DFT results

Task: estimate the DFT-r2SCAN result for ZrTa₇C₄ [No. 156] (remark: doubtful).
Answer: energy relative to the composition-weighted average of Zr₂C and Ta₂C in their P3̄m1 forms 15.26 meV/atom